Calculated properties

LiCe2O3H (Immm), (100) surface, 5.2 Å film / BEEF-vdW (remark: doubtful: it includes the strain energy of another functional's geometry) / surface energy γ 1.25 J/m2
AuCa2Pt (Fm-3m), Na substitutional on Ca, 1-in-16 replacement / vdW-DF-cx (remark: doubtful: it includes the strain energy of another functional's geometry) / energy of substitution 1.27 eV
CGeSi (100) surface (I-4m2), film 6.6 angstroms in thickness / r²SCAN / surface energy γ 1.45 J/m2
AlSiTa (P3212) / PET-OMAD-S (machine-learned potential) / ΔH_f -0.41 eV per atom
Lu3Nb4ScSi4 (I4mm) / HSE03 / computed electronic band gap 0.00 eV
Hf3S4Se4Ti, Cl substitutional on S (site 4 of 4) in a sheet, 1-in-12 replacement / r²SCAN / a 3.667 Å / unit-cell parameter b 12.67 Å / out-of-plane distance between the outermost atoms 3.212 Å / avg. dopant–NN distance (3 neighbors) 2.720 Å / relative change in area per atom 0.056 %
AsGa2In2N3 (R3m), Mg substitutional on In (4-fold site), 1-in-8 replacement / LDA (remark: doubtful: it includes the strain energy of another functional's geometry) / energy of substitution -1.57 eV
Ag2RuBr6 (R-3), sheet, 1 layer / HSE06+D3(BJ) / computed electronic band gap 0.82 eV
SnGe4 (Cm), neutral Ge vacancy (site 8 of 8), 30-atom cell / r2SCAN+rVV10 / density of states within about 0.4 eV of the Fermi energy 0.207 states/eV per atom
CaPd2PAs (I4mm), (100) surface, 4.2 Å film / r2SCAN+D3(BJ) / density of states within about 0.2 eV of the Fermi energy 0.313 states/eV per atom
Mg3O14P2Pb3Te (P321), Sb substitutional on P, 1-in-4 replacement / TM / computed largest eigenvalue gap in the neighborhood of the Fermi level 2.918 eV / computed gap between the highest occupied and lowest unoccupied levels 2.918 eV [experiment: undoped Mg3O14P2Pb3Te (trigonal, P321): band gap = 4.96 eV]
Au4Ba2Ga3Sn (P-4m2), neutral Ba-site vacancy, 30 atoms per supercell, pure elements as reference / r2SCAN+SOC (remark: doubtful: it includes the strain energy of another functional's geometry) / formation enthalpy 3.49 eV
Fe6PdNi5 (Cmmm), (010) surface, 10.6 Å film / HSE12s / computed electronic band gap 0.00 eV
CoSiTa4 (I422) / GGA-PBEsol / compression modulus 233 GPa
Bi2O2Se (I4/mmm), Re substitutional on Bi, 1-in-18 replacement / LDA / total magnetization of the cell 1.927 Bohr magnetons / maximum site-projected spin moment 1.365 Bohr magnetons
LaPt2Zn4 (P42/mnm), neutral Zn vacancy, 28-atom cell, from the pure elements / HSE (remark: doubtful: it includes the strain energy of another functional's geometry) / formation enthalpy 1.42 eV